Simulation summary

With SevenNet-0 (machine-learned potential), we obtain for fluorite-type H2La (Fm-3m) (ε_biax = +1% in the (001) plane) a total energy per atom referenced to zero strain of 0.596 meV atom⁻¹ and a ⟨σ_∥⟩ (tension positive) of 0.643 GPa.